DFT results

compound & case & theory & remark & result \\
\hline
SiHCl3 on clean W(110) & adsorbed as the whole molecule, 0.88 per square nanometre & rev-vdW-DF2 & the same calculation in r2SCAN+rVV10 missed its lab check; at best metastable, as a reacted form is lower in r2SCAN+rVV10 & adsorption energy (negative if bound) -0.56 eV \\
TiBr4 adsorbed on bare Si(100), with buckled dimers (p(2×2)) & coverage 0.85 per nm², intact & r²SCAN+rVV10 & this method missed its lab check; partly dissociated, with a bond stretched by over 18%; the gap nearly closes, so it's sensitive to the cell and method; at best metastable, as a reacted form is lower in r2SCAN+rVV10 & adsorption energy (negative if bound) -2.29 eV \\
MoOCl4 on Cl-precovered Mo(110) (5.3 Cl/nm²) & supercell area of 1.12 nm² & rev-vdW-DF2 & this method missed its lab check on clean surfaces; the layer rearranges into a higher form than its reference, and a lower one may exist; it may split as it lands & adsorption energy (negative if bound) -4.56 eV \\
SiF2I2* on Si-terminated NbSi2(10-12) & - & r²SCAN+rVV10//rev-vdW-DF2 & the same calculation in rev-vdW-DF2 missed its lab check & adsorption energy (negative if bound) -0.54 eV; formation energy (against HF(g), SiH4(g), HI(g) and H2(g)) -4.53 eV \\
CH3CH2CH3 adsorbed on Ru(10-11) & - & rev-vdW-DF2 & this method missed its lab check & adsorption energy (negative if bound) -0.47 eV; formation energy (against CH4(g) and H2(g)) 0.86 eV \\
CH3C(CH3)O adsorbate on Al-terminated γ-TiAl (110) & - & rev-vdW-DF2 & this method missed its lab check & adsorption energy (negative if bound) -1.57 eV; formation energy (against CH4(g), H2O(g) and H2(g)) 1.30 eV \\
acetone adsorbed on α-cristobalite SiO2(101) with 2.4 OSiMe3 and 2.4 OH per nm² & adsorbed as the whole molecule, 0.61 per square nanometre & ωB97M-V//r²SCAN+rVV10 & not checked against measurements; distant slab atoms move, so it may depend on the cell's size; one of several forms of this termination; at best metastable, as a reacted form is lower in r2SCAN+rVV10 & adsorption energy (negative if bound) -0.70 eV \\
SiMe4 adsorbed on bare NiAl(110) & coverage 1.08 per nm², intact & r²SCAN+rVV10 & this method missed its lab check & adsorption energy (negative if bound) -0.35 eV \\
tBuCOOH adsorbed on hydroxylated monoclinic HfO2(-111), with 2.3 terminal OH and 2.3 bridging OH per nm² & adsorbed as the whole molecule, 0.76 per square nanometre & ωB97M-V//r²SCAN+rVV10 & not checked against measurements; at best metastable, as a reacted form is lower in r2SCAN+rVV10 & adsorption energy (negative if bound) -1.72 eV \\
SiMe2Cl2 adsorbed on bare cubic TaN(100), distorted & coverage 0.65 per nm², intact & r²SCAN+rVV10 & this method missed its lab check; partly dissociated, with a bond stretched by over 18%; the thin slab distorts; the surface is metastable, as it has a lower form; at best metastable, as a reacted form is lower in r2SCAN+rVV10 & adsorption energy (negative if bound) -2.50 eV \\
MoCl5 adsorbed on TiN(111), with a full layer of NH in the places of the next N & coverage 1.08 per nm², intact & rev-vdW-DF2 & not checked against measurements; an idealized termination & adsorption energy (negative if bound) -1.87 eV \\
Hacac adsorbed on Al-terminated θ-CuAl2(001) & Hacac: acetylacetone (enol) & optB88-vdW//rev-vdW-DF2 & the same calculation in rev-vdW-DF2 missed its lab check & adsorption energy (negative if bound) -2.18 eV; formation energy (against CH4(g), H2O(g) and H2(g)) 3.05 eV \\
MeSH adsorbed on hydroxylated monoclinic ZrO2(-111), with 4.5 bridging OH per nm² & adsorbed as the whole molecule, 0.75 per square nanometre & HSE06-D3//r²SCAN+rVV10 & not checked against measurements; at best metastable, as a reacted form is lower in r2SCAN+rVV10 & adsorption energy (negative if bound) -0.97 eV \\
TaCl3* on Al-terminated Al3Ta(110) & - & rev-vdW-DF2 & this method missed its lab check & adsorption energy (negative if bound) -3.96 eV; formation energy (against Ta(s), HCl(g) and H2(g)) -3.87 eV \\
tBuCOOH adsorbed on Co(0001), with a full layer of H in fcc hollows & adsorbed as the whole molecule, 1.19 per square nanometre & r²SCAN+rVV10 & not checked against measurements & adsorption energy (negative if bound) -0.50 eV \\
N2 adsorbed on (100)-oriented, Co/Si-terminated CoSi after prior adsorption of 9.4 SiCl per nm² & supercell area of 1.17 nm² & optB88-vdW//rev-vdW-DF2 & the same calculation in rev-vdW-DF2 missed its lab check on clean surfaces & adsorption energy (negative if bound) -0.15 eV \\
Ga2Cl6 adsorbed on hydroxylated α-Al2O3(0001), with 15.3 bridging OH per nm² & coverage 0.73 per nm², intact & RPBE-D3//r²SCAN+rVV10 & not checked against measurements; partly dissociated, with a bond stretched by over 18%; at best metastable, as a reacted form is lower in r2SCAN+rVV10 & adsorption energy (negative if bound) -2.26 eV \\
Si-terminated TiSi(210) (lattice constants b < c < a) with adsorbed HI & - & rev-vdW-DF2 & this method missed its lab check & adsorption energy (negative if bound) -0.67 eV \\
AsH3/r-SnO2(110) (clean) & adsorbed as the whole molecule, 0.78 per square nanometre & ωB97M-V//r²SCAN+rVV10 & not checked against measurements; depends on the slab's thickness; at best metastable, as a reacted form is lower in r2SCAN+rVV10 & adsorption energy (negative if bound) -1.17 eV \\
N2(ads) on Si0.5Ge0.5(100)-(2×1)-H, with two H per dimer, one on each atom & adsorbed as the whole molecule, 0.82 per square nanometre & ωB97M-V//r²SCAN+rVV10 & not checked against measurements; one random arrangement of the alloy & adsorption energy (negative if bound) -0.15 eV \\
HCHO adsorbed on bare TiSi2(001), Strukturbericht type C54 & adsorbed as the whole molecule, 0.64 per square nanometre & r²SCAN+rVV10 & not checked against measurements; the thin slab distorts; the surface is metastable, as it has a lower form & adsorption energy (negative if bound) -2.58 eV \\
C2H6 on the hydroxylated (111) surface of cubic bixbyite Y2O3, 3.1 bridging OH nm⁻² & adsorbed as the whole molecule, 0.52 per square nanometre & RPBE-D3//r²SCAN+rVV10 & not checked against measurements & adsorption energy (negative if bound) -0.39 eV \\
NMe3 adsorbed on bare Cu(111) & adsorbed as the whole molecule, 1.14 per square nanometre & rev-vdW-DF2 & the same calculation in r2SCAN+rVV10 missed its lab check & adsorption energy (negative if bound) -0.82 eV \\
CH4 adsorbed at the bare (101) facet of anatase-phase TiO2 & adsorbed as the whole molecule, 0.86 per square nanometre & RPA+rSE@PBEsol//r²SCAN+rVV10 & this method missed its lab check & adsorption energy (negative if bound) -0.27 eV \\